Relaxed structures from a DFT study of a free-standing 3.07 nm thick (111) film of Al3Sc (Pm-3m); 13 atomic layers, with 3.5 F atoms/nm² adsorbed in an ordered layer on the top face

They can include metastable forms, forms that only their symmetry keeps from distorting, and reference structures, such as a clean host or a free molecule. Many lattices were held, and may come from another functional.

A film (39 Al, 1 F and 13 Sc atoms), relaxed in PBEsol:
53
Lattice="5.7793 0 0 2.8897 5.005 0 0 0 43.3" pbc="T T F"
Al 2.887 0.028 7.374
Al 1.462 2.495 7.372
Al 4.312 2.495 7.372
Sc 5.777 0.004 7.551
Al 1.469 0.853 9.819
Al 4.306 0.852 9.819
Al 2.887 3.31 9.819
Sc 5.777 3.34 9.902
Sc 2.888 1.669 12.226
Al 5.777 1.668 12.217
Al 4.331 4.172 12.217
Al 7.224 4.172 12.217
Al 4.335 2.501 14.575
Al 7.22 2.501 14.575
Sc 2.888 5.002 14.588
Al 5.778 5 14.575
Al 1.443 0.826 16.932
Al 4.332 0.826 16.932
Al 2.887 3.329 16.931
Sc 5.777 3.329 16.943
Sc 2.886 1.655 19.293
Al 5.776 1.656 19.291
Al 4.332 4.157 19.291
Al 7.22 4.157 19.291
Al 1.44 2.483 21.645
Al 4.329 2.483 21.646
Sc 2.884 4.986 21.646
Al 5.774 4.985 21.644
Al 1.437 0.809 23.998
Al 4.323 0.808 23.999
Al 2.88 3.31 24
Sc 5.77 3.311 23.998
Sc 2.875 1.637 26.349
Al 5.764 1.637 26.356
Al 4.319 4.14 26.356
Al 7.206 4.14 26.358
Al 1.425 2.465 28.714
Al 4.312 2.471 28.707
Al 5.757 4.973 28.708
Sc 8.646 4.967 28.709
Al 1.408 0.798 31.076
Al 4.295 0.803 31.058
Al 2.862 3.299 31.066
Sc 5.746 3.306 31.06
Al 5.76 1.592 33.403
Sc 2.857 1.658 33.397
Al 7.192 4.146 33.434
Al 4.366 4.094 33.499
Al 7.017 2.368 35.739
Sc 2.898 4.823 35.825
Al 5.854 4.978 35.8
Al 4.366 2.288 35.918
F 3.583 3.349 37.183

A film (39 Al, 1 F and 13 Sc atoms), relaxed in PBEsol:
53
Lattice="5.7793 0 0 2.8897 5.005 0 0 0 43.3" pbc="T T F"
Al 2.889 0.029 7.357
Al 1.465 2.496 7.358
Al 4.315 2.497 7.359
Sc 5.778 0.006 7.531
Al 1.469 0.855 9.803
Al 4.307 0.856 9.803
Al 2.889 3.312 9.803
Sc 5.778 3.344 9.888
Sc 2.886 1.676 12.214
Al 5.776 1.675 12.205
Al 4.329 4.179 12.204
Al 7.223 4.18 12.204
Al 2.884 0.006 14.565
Sc 5.775 0.009 14.58
Al 4.331 2.512 14.566
Al 7.217 2.513 14.565
Al 1.439 0.844 16.928
Al 4.329 0.844 16.928
Al 2.884 3.347 16.928
Sc 5.774 3.346 16.939
Sc 2.885 1.679 19.293
Al 5.774 1.68 19.293
Al 4.331 4.18 19.293
Al 7.218 4.18 19.293
Al 2.888 0.01 21.653
Sc 5.777 0.009 21.653
Al 4.331 2.512 21.653
Al 7.222 2.513 21.653
Al 1.449 0.845 24.013
Al 4.334 0.844 24.013
Al 2.891 3.343 24.013
Sc 5.781 3.345 24.008
Sc 2.895 1.675 26.359
Al 5.785 1.675 26.372
Al 4.339 4.178 26.372
Al 7.229 4.178 26.373
Sc 0.009 0.004 28.728
Al 2.899 0.006 28.725
Al 1.455 2.507 28.724
Al 4.343 2.507 28.724
Al 1.453 0.833 31.091
Al 4.353 0.833 31.091
Al 2.903 3.344 31.091
Sc 5.792 3.34 31.062
Sc 2.905 1.669 33.399
Al 5.795 1.688 33.497
Al 4.368 4.161 33.498
Al 7.221 4.161 33.499
Al 4.405 2.529 35.812
Al 7.186 2.526 35.814
Al 5.793 4.944 35.814
Sc 2.904 5 36.115
F 2.887 4.983 37.959

A film (39 Al, 1 F and 13 Sc atoms), relaxed in PBEsol:
53
Lattice="5.7793 0 0 2.8897 5.0051 0 0 0 43.3" pbc="T T F"
Al 2.887 0.031 7.375
Al 1.462 2.498 7.373
Al 4.313 2.498 7.372
Sc 5.777 0.007 7.551
Al 1.468 0.857 9.821
Al 4.306 0.857 9.82
Al 2.887 3.314 9.82
Sc 5.777 3.345 9.904
Sc 2.887 1.676 12.229
Al 5.777 1.674 12.221
Al 4.331 4.179 12.221
Al 7.224 4.179 12.22
Al 2.887 0.005 14.58
Sc 5.777 0.008 14.594
Al 4.335 2.511 14.58
Al 7.219 2.511 14.58
Al 1.443 0.841 16.941
Al 4.333 0.841 16.941
Al 2.888 3.343 16.941
Sc 5.777 3.343 16.953
Sc 2.887 1.674 19.307
Al 5.778 1.675 19.305
Al 4.333 4.177 19.305
Al 7.221 4.177 19.305
Al 2.887 0.004 21.665
Sc 5.777 0.005 21.667
Al 4.332 2.508 21.666
Al 7.222 2.508 21.666
Al 1.443 0.837 24.027
Al 4.329 0.838 24.027
Al 2.886 3.339 24.028
Sc 5.775 3.339 24.025
Sc 2.883 1.667 26.383
Al 5.772 1.668 26.392
Al 4.329 4.17 26.393
Al 7.218 4.17 26.39
Al 7.211 2.498 28.747
Al 5.767 5 28.748
Sc 8.657 4.994 28.75
Al 4.318 2.491 28.755
Al 1.436 0.821 31.101
Al 4.322 0.816 31.118
Al 2.868 3.32 31.111
Sc 5.765 3.325 31.104
Al 5.741 1.599 33.448
Sc 2.867 1.667 33.443
Al 7.132 4.102 33.55
Al 4.31 4.156 33.48
Al 4.485 2.379 35.786
Al 5.645 4.986 35.849
Sc 2.819 4.832 35.874
Al 1.356 2.293 35.963
F 2.121 3.364 37.233

A film (39 Al, 1 F and 13 Sc atoms), relaxed in r2SCAN:
53
Lattice="5.7793 0 0 2.8897 5.005 0 0 0 43.3" pbc="T T F"
Al 2.888 0.031 7.355
Al 1.467 2.493 7.356
Al 4.308 2.492 7.356
Sc 5.777 0.004 7.517
Al 1.468 0.852 9.799
Al 4.306 0.852 9.799
Al 2.887 3.309 9.799
Sc 5.777 3.339 9.873
Sc 2.887 1.669 12.206
Al 5.777 1.666 12.203
Al 4.33 4.173 12.203
Al 7.224 4.173 12.203
Al 4.335 2.503 14.565
Al 7.219 2.502 14.565
Al 5.777 4.999 14.566
Sc 8.667 5.003 14.577
Al 1.443 0.83 16.93
Al 4.332 0.83 16.93
Al 2.887 3.332 16.93
Sc 5.777 3.332 16.937
Sc 2.887 1.66 19.296
Al 5.777 1.662 19.297
Al 4.334 4.162 19.297
Al 7.221 4.162 19.297
Al 1.443 2.491 21.659
Al 4.333 2.491 21.658
Sc 2.888 4.993 21.659
Al 5.777 4.993 21.659
Al 1.444 0.819 24.02
Al 4.331 0.82 24.019
Al 2.889 3.319 24.019
Sc 5.778 3.321 24.021
Sc 2.889 1.648 26.38
Al 5.779 1.649 26.384
Al 4.335 4.15 26.387
Al 7.223 4.151 26.386
Al 1.44 2.48 28.743
Al 4.33 2.48 28.743
Sc 2.89 4.984 28.747
Al 5.778 4.989 28.751
Al 1.438 0.812 31.108
Al 4.332 0.805 31.117
Al 2.885 3.3 31.098
Sc 5.771 3.306 31.111
Sc 2.857 1.629 33.449
Al 4.308 4.142 33.484
Al 7.244 4.178 33.452
Al 5.769 1.727 33.561
Al 4.241 2.57 35.843
Al 5.928 4.846 35.773
Sc 0.077 0.084 35.895
Al 1.552 2.618 35.986
F 1.02 1.438 37.242
